* 3C-gallium monophosphide, Ga on the P site (Ga_P), charge state 0, S = 1, approximately C_3v symmetry: r2SCAN on HSE06 geometries (remark: the ground state is unsure) combined contribution of all gallium atoms to the net spin magnetisation 1.26 electrons, combined contribution of all phosphorus atoms to the net spin magnetisation 0.74 electrons
* hexagonal gallium mononitride, Re incorporated on the Ga sublattice (Re_Ga), +3 charge state, S = 1/2, symmetry close to Cs: DD-PBE0 on HSE06 geometries combined contribution of all gallium atoms to the net spin magnetisation 0.10 electrons, combined contribution of all nitrogen atoms to the net spin magnetisation 0.26 electrons, combined contribution of all rhenium atoms to the net spin magnetisation 0.64 electrons
* monoclinic ZrO2 (space group P21/c), Ga on Zr's site next to Sc on Zr's site, charge -1, spin 1/2, about C1 symmetry: r2SCAN on HSE06 geometries (remark: this charge is never the stable one) combined contribution of all gallium atoms to the net spin magnetisation -0.01 electrons, combined contribution of all oxygen atoms to the net spin magnetisation 1.04 electrons, combined contribution of all scandium atoms to the net spin magnetisation -0.01 electrons, combined contribution of all zirconium atoms to the net spin magnetisation -0.02 electrons
* indium gallium zinc oxide (InGaZnO4) (space group P2/m), vacancy–Zn defect pair (V_O–Zn_Ga), Ga/Zn order: rows, net charge: 0, spin: 1/2, site: O, neighbors: 2 Ga + 2 Zn (avg. 1.99 Å), symmetry: ~Cs: DD-PBE0 on HSE06 geometries (remark: this charge is never the stable one) combined contribution of all gallium atoms to the net spin magnetisation 0.04 electrons, combined contribution of all indium atoms to the net spin magnetisation 0.02 electrons, combined contribution of all oxygen atoms to the net spin magnetisation 0.37 electrons, combined contribution of all zinc atoms to the net spin magnetisation 0.57 electrons
* rutile tin(IV) oxide, Sb–Ga defect pair (Sb_Sn–Ga_Sn), +1 charge state, S = 1/2, symmetry close to Cs: r2SCAN on HSE06 geometries combined contribution of all gallium atoms to the net spin magnetisation -0.01 electrons, combined contribution of all oxygen atoms to the net spin magnetisation 1.03 electrons, combined contribution of all antimony atoms to the net spin magnetisation 0.00 electrons, combined contribution of all tin atoms to the net spin magnetisation -0.02 electrons
* beta-gallia, Li incorporated on the Ga sublattice (Li_Ga), Q = 0, S = 1, Ga site, CN 4, avg. d(Ga–O) = 1.84 Å, ~C1: r2SCAN on HSE06 geometries combined contribution of all gallium atoms to the net spin magnetisation -0.04 electrons, combined contribution of all lithium atoms to the net spin magnetisation -0.01 electrons, combined contribution of all oxygen atoms to the net spin magnetisation 2.05 electrons
* c-indium sesquioxide, N–Ga defect pair (N_O–Ga_In), S = 1/2 center of charge +2 and roughly C1 symmetry, on the In site coordinated by 6 O at 2.19 Å on average: PBEsol on HSE06 geometries combined contribution of all gallium atoms to the net spin magnetisation 0.00 electrons, combined contribution of all indium atoms to the net spin magnetisation 0.03 electrons, combined contribution of all nitrogen atoms to the net spin magnetisation 0.64 electrons, combined contribution of all oxygen atoms to the net spin magnetisation 0.32 electrons
* ordered Hf0.5Zr0.5O2 (space group Pc), H–Ga defect pair (H_i–Ga_Hf), polar orthorhombic phase, alternating Hf/Zr (001) layers, charge state +1, S = 1/2, approximately C1 symmetry: r2SCAN on HSE06 geometries (remark: a lower, rearranged state exists) combined contribution of all gallium atoms to the net spin magnetisation 0.00 electrons, combined contribution of all hydrogen atoms to the net spin magnetisation 0.00 electrons, combined contribution of all hafnium atoms to the net spin magnetisation -0.02 electrons, combined contribution of all oxygen atoms to the net spin magnetisation 1.03 electrons, combined contribution of all zirconium atoms to the net spin magnetisation -0.01 electrons